First-principles data

r2SCAN+rVV10 predicts that rhombohedral RbCeTe2 (R-3m) has a F_vib including zero-point energy at 50 K of 15 meV atom⁻¹, a F_vib including zero-point energy at 100 K of 6 meV atom⁻¹, a F_vib including zero-point energy at 200 K of -26 meV atom⁻¹, a F_vib including zero-point energy at 298 K of -71 meV atom⁻¹, a F_vib including zero-point energy at 600 K of -252 meV atom⁻¹ and a F_vib including zero-point energy at 1000 K of -553 meV atom⁻¹.
r2SCAN+U gives triclinic NiU3O10 (P-1) a F_vib including zero-point energy at 50 K of 60 meV atom⁻¹, a F_vib including zero-point energy at 100 K of 58 meV atom⁻¹, a F_vib including zero-point energy at 200 K of 46 meV atom⁻¹, a F_vib including zero-point energy at 298 K of 27 meV atom⁻¹, a F_vib including zero-point energy at 600 K of -70 meV atom⁻¹ and a F_vib including zero-point energy at 1000 K of -254 meV atom⁻¹.
r2SCAN predicts that Ba7Pd(BO3)6 (R-3) has a F_vib including zero-point energy at 50 K of 83 meV atom⁻¹, a F_vib including zero-point energy at 100 K of 80 meV atom⁻¹, a F_vib including zero-point energy at 200 K of 69 meV atom⁻¹, a F_vib including zero-point energy at 298 K of 50 meV atom⁻¹, a F_vib including zero-point energy at 600 K of -40 meV atom⁻¹ and a F_vib including zero-point energy at 1000 K of -212 meV atom⁻¹.
r2SCAN gives monoclinic Bi2SiO5 (bismuth metasilicate) (C2/c) a F_vib including zero-point energy at 50 K of 65 meV atom⁻¹, a F_vib including zero-point energy at 100 K of 62 meV atom⁻¹, a F_vib including zero-point energy at 200 K of 48 meV atom⁻¹, a F_vib including zero-point energy at 298 K of 26 meV atom⁻¹, a F_vib including zero-point energy at 600 K of -76 meV atom⁻¹ and a F_vib including zero-point energy at 1000 K of -267 meV atom⁻¹.
r2SCAN+U gives trigonal MgFeTeO6 (P312) a F_vib including zero-point energy at 50 K of 74 meV atom⁻¹, a F_vib including zero-point energy at 100 K of 73 meV atom⁻¹, a F_vib including zero-point energy at 200 K of 66 meV atom⁻¹, a F_vib including zero-point energy at 298 K of 53 meV atom⁻¹, a F_vib including zero-point energy at 600 K of -23 meV atom⁻¹ and a F_vib including zero-point energy at 1000 K of -178 meV atom⁻¹.
r2SCAN+U predicts that VO2 (C2/c) has a F_vib including zero-point energy at 50 K of 76 meV atom⁻¹, a F_vib including zero-point energy at 100 K of 76 meV atom⁻¹, a F_vib including zero-point energy at 200 K of 69 meV atom⁻¹, a F_vib including zero-point energy at 298 K of 55 meV atom⁻¹, a F_vib including zero-point energy at 600 K of -20 meV atom⁻¹ and a F_vib including zero-point energy at 1000 K of -174 meV atom⁻¹.
r2SCAN gives monoclinic Sc3SiSe2 (C2/c) a F_vib including zero-point energy at 50 K of 36 meV atom⁻¹, a F_vib including zero-point energy at 100 K of 34 meV atom⁻¹, a F_vib including zero-point energy at 200 K of 18 meV atom⁻¹, a F_vib including zero-point energy at 298 K of -7 meV atom⁻¹, a F_vib including zero-point energy at 600 K of -128 meV atom⁻¹ and a F_vib including zero-point energy at 1000 K of -347 meV atom⁻¹.
r2SCAN+U predicts that trigonal SmCrTeO6 (P-31c) has a F_vib including zero-point energy at 50 K of 72 meV atom⁻¹, a F_vib including zero-point energy at 100 K of 71 meV atom⁻¹, a F_vib including zero-point energy at 200 K of 63 meV atom⁻¹, a F_vib including zero-point energy at 298 K of 48 meV atom⁻¹, a F_vib including zero-point energy at 600 K of -32 meV atom⁻¹ and a F_vib including zero-point energy at 1000 K of -193 meV atom⁻¹.
r2SCAN predicts that NiZr2S4 (Cm) has a F_vib including zero-point energy at 50 K of 42 meV atom⁻¹, a F_vib including zero-point energy at 100 K of 40 meV atom⁻¹, a F_vib including zero-point energy at 200 K of 26 meV atom⁻¹, a F_vib including zero-point energy at 298 K of 3 meV atom⁻¹, a F_vib including zero-point energy at 600 K of -108 meV atom⁻¹ and a F_vib including zero-point energy at 1000 K of -315 meV atom⁻¹.
r2SCAN+rVV10 gives MgSn2Se4 (C2/m) a F_vib including zero-point energy at 50 K of 22 meV atom⁻¹, a F_vib including zero-point energy at 100 K of 16 meV atom⁻¹, a F_vib including zero-point energy at 200 K of -10 meV atom⁻¹, a F_vib including zero-point energy at 298 K of -48 meV atom⁻¹, a F_vib including zero-point energy at 600 K of -208 meV atom⁻¹ and a F_vib including zero-point energy at 1000 K of -479 meV atom⁻¹.
r2SCAN predicts that hexagonal NaBeAs (P63/mmc) has a F_vib including zero-point energy at 50 K of 48 meV atom⁻¹, a F_vib including zero-point energy at 100 K of 46 meV atom⁻¹, a F_vib including zero-point energy at 200 K of 31 meV atom⁻¹, a F_vib including zero-point energy at 298 K of 8 meV atom⁻¹, a F_vib including zero-point energy at 600 K of -104 meV atom⁻¹ and a F_vib including zero-point energy at 1000 K of -309 meV atom⁻¹.
r2SCAN predicts that orthorhombic NbCoGe (Pnma) has a F_vib including zero-point energy at 50 K of 38 meV atom⁻¹, a F_vib including zero-point energy at 100 K of 36 meV atom⁻¹, a F_vib including zero-point energy at 200 K of 22 meV atom⁻¹, a F_vib including zero-point energy at 298 K of -2 meV atom⁻¹, a F_vib including zero-point energy at 600 K of -118 meV atom⁻¹ and a F_vib including zero-point energy at 1000 K of -330 meV atom⁻¹.
r2SCAN+rVV10 predicts that tetragonal RbCuMnTe2 (I-4m2) has a F_vib including zero-point energy at 50 K of 18 meV atom⁻¹, a F_vib including zero-point energy at 100 K of 10 meV atom⁻¹, a F_vib including zero-point energy at 200 K of -21 meV atom⁻¹, a F_vib including zero-point energy at 298 K of -63 meV atom⁻¹, a F_vib including zero-point energy at 600 K of -236 meV atom⁻¹ and a F_vib including zero-point energy at 1000 K of -526 meV atom⁻¹.
r2SCAN gives tetragonal CuAlGeS4 (I-4) a F_vib including zero-point energy at 50 K of 45 meV atom⁻¹, a F_vib including zero-point energy at 100 K of 43 meV atom⁻¹, a F_vib including zero-point energy at 200 K of 29 meV atom⁻¹, a F_vib including zero-point energy at 298 K of 5 meV atom⁻¹, a F_vib including zero-point energy at 600 K of -107 meV atom⁻¹ and a F_vib including zero-point energy at 1000 K of -313 meV atom⁻¹.
r2SCAN+rVV10 predicts that trigonal Na2CdTeS (P3m1) has a F_vib including zero-point energy at 50 K of 25 meV atom⁻¹, a F_vib including zero-point energy at 100 K of 20 meV atom⁻¹, a F_vib including zero-point energy at 200 K of -4 meV atom⁻¹, a F_vib including zero-point energy at 298 K of -39 meV atom⁻¹, a F_vib including zero-point energy at 600 K of -190 meV atom⁻¹ and a F_vib including zero-point energy at 1000 K of -450 meV atom⁻¹.
r2SCAN predicts that monoclinic La2O2(SO4) (lanthanum oxysulphate) (C2/c) has a F_vib including zero-point energy at 50 K of 76 meV atom⁻¹, a F_vib including zero-point energy at 100 K of 74 meV atom⁻¹, a F_vib including zero-point energy at 200 K of 63 meV atom⁻¹, a F_vib including zero-point energy at 298 K of 45 meV atom⁻¹, a F_vib including zero-point energy at 600 K of -44 meV atom⁻¹ and a F_vib including zero-point energy at 1000 K of -215 meV atom⁻¹.
r2SCAN predicts that tetragonal Ba2Mn3As2O2 (I4/mmm) has a F_vib including zero-point energy at 50 K of 33 meV atom⁻¹, a F_vib including zero-point energy at 100 K of 29 meV atom⁻¹, a F_vib including zero-point energy at 200 K of 11 meV atom⁻¹, a F_vib including zero-point energy at 298 K of -18 meV atom⁻¹, a F_vib including zero-point energy at 600 K of -150 meV atom⁻¹ and a F_vib including zero-point energy at 1000 K of -383 meV atom⁻¹.
r2SCAN+rVV10 gives orthorhombic Ag2MnSnSe4 (Pmn21) a F_vib including zero-point energy at 50 K of 22 meV atom⁻¹, a F_vib including zero-point energy at 100 K of 14 meV atom⁻¹, a F_vib including zero-point energy at 200 K of -15 meV atom⁻¹, a F_vib including zero-point energy at 298 K of -55 meV atom⁻¹, a F_vib including zero-point energy at 600 K of -221 meV atom⁻¹ and a F_vib including zero-point energy at 1000 K of -501 meV atom⁻¹.
r2SCAN predicts that monoclinic LiSr2SiO4F (P21/m) has a F_vib including zero-point energy at 50 K of 67 meV atom⁻¹, a F_vib including zero-point energy at 100 K of 65 meV atom⁻¹, a F_vib including zero-point energy at 200 K of 54 meV atom⁻¹, a F_vib including zero-point energy at 298 K of 35 meV atom⁻¹, a F_vib including zero-point energy at 600 K of -58 meV atom⁻¹ and a F_vib including zero-point energy at 1000 K of -237 meV atom⁻¹.
r2SCAN gives orthorhombic GaBF4 (Pnma) a F_vib including zero-point energy at 50 K of 69 meV atom⁻¹, a F_vib including zero-point energy at 100 K of 63 meV atom⁻¹, a F_vib including zero-point energy at 200 K of 44 meV atom⁻¹, a F_vib including zero-point energy at 298 K of 17 meV atom⁻¹, a F_vib including zero-point energy at 600 K of -101 meV atom⁻¹ and a F_vib including zero-point energy at 1000 K of -311 meV atom⁻¹.
r2SCAN+rVV10 predicts that rhombohedral BiScSe3 (R3m) has a F_vib including zero-point energy at 50 K of 24 meV atom⁻¹, a F_vib including zero-point energy at 100 K of 18 meV atom⁻¹, a F_vib including zero-point energy at 200 K of -6 meV atom⁻¹, a F_vib including zero-point energy at 298 K of -42 meV atom⁻¹, a F_vib including zero-point energy at 600 K of -195 meV atom⁻¹ and a F_vib including zero-point energy at 1000 K of -457 meV atom⁻¹.
r2SCAN predicts that Cu2HgGeTeS3 (Cm) has a F_vib including zero-point energy at 50 K of 30 meV atom⁻¹, a F_vib including zero-point energy at 100 K of 25 meV atom⁻¹, a F_vib including zero-point energy at 200 K of 2 meV atom⁻¹, a F_vib including zero-point energy at 298 K of -31 meV atom⁻¹, a F_vib including zero-point energy at 600 K of -175 meV atom⁻¹ and a F_vib including zero-point energy at 1000 K of -426 meV atom⁻¹.
r2SCAN predicts that tetragonal Ta5Sb4 (I4/m) has a F_vib including zero-point energy at 50 K of 26 meV atom⁻¹, a F_vib including zero-point energy at 100 K of 21 meV atom⁻¹, a F_vib including zero-point energy at 200 K of -1 meV atom⁻¹, a F_vib including zero-point energy at 298 K of -34 meV atom⁻¹, a F_vib including zero-point energy at 600 K of -179 meV atom⁻¹ and a F_vib including zero-point energy at 1000 K of -431 meV atom⁻¹.
r2SCAN+rVV10 gives SrLaAgTe2Se (Cmcm) a F_vib including zero-point energy at 50 K of 17 meV atom⁻¹, a F_vib including zero-point energy at 100 K of 10 meV atom⁻¹, a F_vib including zero-point energy at 200 K of -20 meV atom⁻¹, a F_vib including zero-point energy at 298 K of -62 meV atom⁻¹, a F_vib including zero-point energy at 600 K of -234 meV atom⁻¹ and a F_vib including zero-point energy at 1000 K of -522 meV atom⁻¹.